1. amorphous Ga-Zn oxide (Ga:Zn = 1:1), O atom (bonded to 2 Ga and 1 Zn at 1.81 to 1.94 Å), defect-free, quenched sample 8: LAK on r2SCAN geometries (remark: such values missed their lab check; a learned potential made the glass) ¹⁷O QCC (C_Q) 3.91 MHz
2. amorphous InGaZnO4 (a-InGaZnO4), O atom (bonded to 1 In, 2 Ga and 1 Zn; 3.53 Å from the defect) at an O vacancy with one H 3.5 Å away (charge -1; as H on metal; the missing O was bonded to 3 In and 1 Ga; the metals nearest to the vacant site are In at 1.6 Å, In at 1.8 Å, In at 2.2 Å, Zn at 3.5 Å and Ga at 3.6 Å): HSE06 on r2SCAN geometries (remark: such values missed their lab check; a learned potential made the glass; metals trap two of the electrons, and in HSE06 such forms are almost never as stable as charge +1) ¹⁷O QCC (C_Q) -2.46 MHz
3. amorphous In-Zn mixed oxide with a molar In-to-Zn ratio of 2:1, O atom (bonded to 2 In and 2 Zn at 1.95 to 2.51 Å), pristine, quenched model 7: r2SCAN with semicore states (remark: such values missed their lab check; a learned potential made the glass) ¹⁷O QCC (C_Q) 2.39 MHz
4. amorphous In-Ga mixed oxide with a molar In-to-Ga ratio of 1:2, O atom (bonded to 3 Ga; 2.96 Å from the defect) at interstitial H (charge -1; as a hydroxyl; nearest metals Ga at 2.4 Å, In at 2.8 Å, Ga at 2.9 Å, Ga at 3.1 Å and Ga at 3.4 Å): r2SCAN (remark: such values missed their lab check; a learned potential made the glass; metals trap two of the electrons, and in HSE06 such forms are almost never as stable as charge +1) ¹⁷O QCC (C_Q) 5.93 MHz, η (EFG) 0.30
5. amorphous In-Ga-Zn oxide (In:Ga:Zn = 1:3:6), O atom (bonded to 1 In, 1 Ga and 1 Zn; 3.53 Å from the defect) at an O vacancy holding one H (charge +1; as H on metal; the missing O was bonded to 3 In and 1 Zn; nearest metals In at 2.2 Å, In at 2.5 Å, Zn at 2.5 Å, In at 2.5 Å and In at 3.0 Å): HSE06 on r2SCAN geometries (remark: such values missed their lab check; a learned potential made the glass) ¹⁷O QCC (C_Q) 5.12 MHz
6. amorphous In-Zn mixed oxide with a molar In-to-Zn ratio of 1:2, O atom (bonded to 3 In and 1 Zn at 2.04 to 2.40 Å), pristine, quenched model 4: LAK on r2SCAN geometries (remark: such values missed their lab check; a learned potential made the glass) ¹⁷O QCC (C_Q) 4.28 MHz
7. amorphous In-Ga-Zn oxide (In:Ga:Zn = 3:2:1), O atom (bonded to 1 In and 2 Ga at 1.79 to 2.12 Å) (the higher in coupling of 2 such), defect-free, quenched sample 4: LAK on r2SCAN geometries (remark: such values missed their lab check; a learned potential made the glass) ¹⁷O QCC (C_Q) 6.09 MHz
8. amorphous Ga-Zn mixed oxide with a molar Ga-to-Zn ratio of 5:1, O atom (bonded to 2 Ga and 1 Zn at 1.82 to 1.98 Å), pristine, quenched model 8: r2SCAN with semicore states (remark: such values missed their lab check; a learned potential made the glass) ¹⁷O QCC (C_Q) 4.69 MHz
9. amorphous In-Ga mixed oxide with a molar In-to-Ga ratio of 1:1, O atom (neighbours Ga at 1.96 Å (which has 5 O), In at 2.03 Å (4 O), In at 2.16 Å (5 O); 2.79 Å from the defect) at an O vacancy holding one H (charge +1; as H on metal; the missing O was bonded to 1 In and 2 Ga; nearest metals Ga at 1.9 Å, Ga at 1.9 Å, In at 2.4 Å, In at 3.4 Å and Ga at 3.5 Å): r2SCAN (remark: such values missed their lab check; a learned potential made the glass) ¹⁷O QCC (C_Q) 6.11 MHz, η (EFG) 0.42
10. amorphous Ga-Zn mixed oxide with a molar Ga-to-Zn ratio of 2:1, O atom (bonded to 3 Ga; 4.00 Å from the defect) at an O vacancy holding one H (charge +1; as H on metal; the missing O was bonded to 3 Ga; nearest metals Ga at 1.8 Å, Ga at 1.9 Å, Ga at 2.8 Å, Ga at 3.5 Å and Ga at 3.7 Å): r2SCAN (remark: such values missed their lab check; a learned potential made the glass; includes a lasting rearrangement of the glass) ¹⁷O QCC (C_Q) 5.62 MHz, η (EFG) 0.30
11. non-crystalline In–Ga–Zn oxide with [In]:[Ga]:[Zn] = 2:3:1, O atom (bonded to 1 In and 2 Ga at 1.84 to 2.15 Å) (the lower in coupling of 2 such), pristine, quenched model 7: LAK on r2SCAN geometries (remark: such values missed their lab check; a learned potential made the glass) ¹⁷O QCC (C_Q) 4.09 MHz
12. amorphous In-Zn mixed oxide with a molar In-to-Zn ratio of 1:3, O atom (bonded to 2 In and 2 Zn; 3.14 Å from the defect) at an O vacancy holding two H (charge +2; as one H on metal and a hydroxyl; the missing O was bonded to 3 In and 1 Zn; nearest metals Zn at 1.7 Å, In at 2.0 Å, In at 2.6 Å, In at 3.0 Å and In at 3.6 Å): HSE06 on r2SCAN geometries (remark: such values missed their lab check; a learned potential made the glass) ¹⁷O QCC (C_Q) 2.69 MHz
13. amorphous In-Ga mixed oxide with a molar In-to-Ga ratio of 2:1, O atom (bonded to 2 In and 1 Ga; 3.18 Å from the defect) at interstitial H (charge -1; as H on metal; nearest metals In at 1.8 Å, In at 2.3 Å, Ga at 2.5 Å, In at 3.2 Å and Ga at 3.5 Å): r2SCAN (remark: such values missed their lab check; a learned potential made the glass; usually not the lowest form at this charge) ¹⁷O QCC (C_Q) 4.50 MHz, η (EFG) 0.44
14. amorphous Ga-Zn mixed oxide with a molar Ga-to-Zn ratio of 1:5, O atom (bonded to 3 Ga; 3.98 Å from the defect) at interstitial H (charge +1; as a hydroxyl; nearest metals Zn at 2.4 Å, Ga at 2.5 Å, Zn at 2.6 Å, Ga at 2.6 Å and Zn at 2.8 Å): HSE06 on r2SCAN geometries (remark: such values missed their lab check; a learned potential made the glass) ¹⁷O QCC (C_Q) 4.46 MHz
15. amorphous In-Zn mixed oxide with a molar In-to-Zn ratio of 5:1, O atom (bonded to 4 In; to 3 In without the defect; 2.53 Å from the defect) at an O vacancy with one H 4.1 Å away (charge +1; as H on metal; the missing O was bonded to 4 In; the metals nearest to the vacant site are In at 2.2 Å, In at 2.3 Å, In at 2.5 Å, In at 2.7 Å and Zn at 2.9 Å): HSE06 on r2SCAN geometries (remark: such values missed their lab check; a learned potential made the glass) ¹⁷O QCC (C_Q) 3.23 MHz
16. amorphous In-Ga-Zn oxide (In:Ga:Zn = 10:1:1), O atom (bonded to 1 In, 1 Ga and 1 Zn; 2.48 Å from the defect) at an O vacancy holding one H (charge -1; as H on metal; the missing O was bonded to 3 In and 1 Ga; nearest metals In at 1.8 Å, Ga at 1.9 Å, In at 2.4 Å, In at 2.8 Å and In at 3.4 Å): r2SCAN (remark: such values missed their lab check; a learned potential made the glass; it may ionize in a larger cell; metals trap two of the electrons, and in HSE06 such forms are almost never as stable as charge +1) ¹⁷O QCC (C_Q) 4.03 MHz, η (EFG) 0.69
17. amorphous In-Ga mixed oxide with a molar In-to-Ga ratio of 1:5, O atom (bonded to 1 In and 2 Ga; 3.52 Å from the defect) at interstitial H (charge +1; as a hydroxyl; nearest metals Ga at 2.3 Å, Ga at 2.5 Å, In at 2.8 Å, Ga at 2.8 Å and In at 3.3 Å): r2SCAN (remark: such values missed their lab check; a learned potential made the glass; includes a lasting rearrangement of the glass) ¹⁷O QCC (C_Q) 4.22 MHz, η (EFG) 0.28
18. amorphous Ga-Zn mixed oxide with a molar Ga-to-Zn ratio of 1:2, O atom (bonded to 1 Ga and 3 Zn; to 1 Ga and 2 Zn without the defect; 2.46 Å from the defect) at interstitial H (charge -1; as H on metal; nearest metals Zn at 1.7 Å, Ga at 1.8 Å, Ga at 2.7 Å, Zn at 2.8 Å and Zn at 3.0 Å): HSE06 on r2SCAN geometries (remark: such values missed their lab check; a learned potential made the glass; usually not the lowest form at this charge; includes a lasting rearrangement of the glass) ¹⁷O QCC (C_Q) 2.91 MHz
19. amorphous In-Zn mixed oxide with a molar In-to-Zn ratio of 1:1, O atom (bonded to 2 In and 2 Zn; 2.86 Å from the defect) at interstitial H (charge -1; as H on metal; nearest metals In at 1.8 Å, Zn at 2.6 Å, In at 3.1 Å, Zn at 3.1 Å and Zn at 3.1 Å): HSE06 on r2SCAN geometries (remark: such values missed their lab check; a learned potential made the glass; usually not the lowest form at this charge) ¹⁷O QCC (C_Q) -2.92 MHz
20. non-crystalline In–Ga–Zn oxide with [In]:[Ga]:[Zn] = 3:1:1, O atom (bonded to 3 In and 1 Zn; 3.75 Å from the defect) at interstitial H (charge -1; as H on metal; nearest metals Zn at 1.9 Å, In at 1.9 Å, In at 2.1 Å, In at 3.1 Å and In at 3.2 Å): HSE06 on r2SCAN geometries (remark: such values missed their lab check; a learned potential made the glass; usually not the lowest form at this charge; includes a lasting rearrangement of the glass) ¹⁷O QCC (C_Q) 2.65 MHz
21. non-crystalline In–Ga–Zn oxide with [In]:[Ga]:[Zn] = 1:2:1, O atom (bonded to 2 Ga and 1 Zn at 1.84 to 1.93 Å), pristine, quenched model 5: r2SCAN with semicore states (remark: such values missed their lab check; a learned potential made the glass) ¹⁷O QCC (C_Q) 6.21 MHz
22. non-crystalline In–Ga–Zn oxide with [In]:[Ga]:[Zn] = 1:4:1, O atom (bonded to 2 Ga and 2 Zn at 1.87 to 2.20 Å), pristine, quenched model 4: LAK on r2SCAN geometries (remark: such values missed their lab check; a learned potential made the glass) ¹⁷O QCC (C_Q) -3.77 MHz
23. amorphous In-Ga-Zn oxide (In:Ga:Zn = 4:2:3), O atom (bonded to 1 In and 2 Ga; 2.71 Å from the defect) at an O vacancy with one H 2.7 Å away (charge -1; as H on metal; the missing O was bonded to 1 In, 1 Ga and 1 Zn; the metals nearest to the vacant site are Zn at 1.8 Å, In at 1.8 Å, In at 2.8 Å, In at 2.9 Å and Ga at 3.1 Å): HSE06 on r2SCAN geometries (remark: such values missed their lab check; a learned potential made the glass; metals trap two of the electrons, and in HSE06 such forms are almost never as stable as charge +1) ¹⁷O QCC (C_Q) -4.31 MHz
24. non-crystalline In–Ga–Zn oxide with [In]:[Ga]:[Zn] = 2:1:2, O atom (bonded to 1 Ga and 2 Zn; to 1 In, 1 Ga and 2 Zn without the defect; 3.37 Å from the defect) at an O vacancy (charge 0; the missing O was bonded to 3 In and 1 Zn; nearest metals In at 1.7 Å, Zn at 1.8 Å, In at 2.1 Å, In at 2.6 Å and Zn at 3.5 Å): LAK on r2SCAN geometries (remark: such values missed their lab check; a learned potential made the glass) ¹⁷O QCC (C_Q) 2.40 MHz
25. non-crystalline In–Ga–Zn oxide with [In]:[Ga]:[Zn] = 5:1:6, O atom (bonded to 3 In; 3.16 Å from the defect) at an O vacancy holding one H (charge +1; as H on metal; the missing O was bonded to 2 In and 2 Zn; nearest metals Zn at 2.0 Å, In at 2.1 Å, In at 2.1 Å, Ga at 3.7 Å and Ga at 3.7 Å): r2SCAN (remark: such values missed their lab check; a learned potential made the glass; includes a lasting rearrangement of the glass) ¹⁷O QCC (C_Q) 4.39 MHz, η (EFG) 0.36